r2SCAN predicts that the (311) surface of MoRh2 (Cmcm) has a surface formation energy of 2.69 J m⁻².

r2SCAN gives a (105) slab of TbNi2Si2 (I4/mmm, no. 139) (no spin) a surface formation energy of 1.77 J m⁻².

r2SCAN gives a (11-1) slab of Ga7WSi8O28 (P1, no. 1) (remark: may be polar) a surface formation energy of 1.04 J m⁻².

r2SCAN predicts that a (001) slab of Nb2Ga3Al3 (P-4m2, no. 115) has a surface formation energy of 1.88 J m⁻².

r²SCAN+rVV10 predicts that a (10-11) slab of CsMo3Cl7 (P-31c, no. 163) has a surface formation energy of 0.21 J m⁻².

r2SCAN predicts that a (30-1) slab of Cu2ZnSiTe2Se2 (C2, no. 5) has a surface formation energy of 0.41 J m⁻².

PBEsol predicts that a (210) slab of half-Heusler TiRhSn has a surface formation energy of 1.35 J m⁻².

r2SCAN gives a (111) slab of AgMg4Ti5O16 (P1, no. 1) a surface formation energy of 1.07 J m⁻².

r2SCAN gives a (123) slab of Nb6Mo5Os (Immm, no. 71) a surface formation energy of 2.83 J m⁻².

PBEsol gives a (102) slab of YPd2Si2 (I4/mmm, no. 139) a surface formation energy of 1.62 J m⁻².

r2SCAN predicts that the (111) surface of Fe3Ir13 (Amm2) has a surface formation energy of 2.35 J m⁻².

r2SCAN predicts that a (10-2) slab of K6Ti2O7 (P21/c, no. 14) has a surface formation energy of 0.35 J m⁻².

r2SCAN predicts that a (10-11) slab of CsTe2O6 (R-3m, no. 166) (remark: may be polar) has a surface formation energy of 0.96 J m⁻².

r²SCAN+rVV10 predicts that a (101) slab of chalcopyrite-type CuPN2 (remark: may be polar) has a surface formation energy of 2.04 J m⁻².

r2SCAN gives a (30-1) slab of Cu8Mg4Ge4PTe15 (Cm, no. 8) a surface formation energy of 0.42 J m⁻².

r²SCAN+rVV10 gives a (100) slab of Cu2CdSnTe2S2 (C2, no. 5) (remark: may be polar) a surface formation energy of 0.88 J m⁻².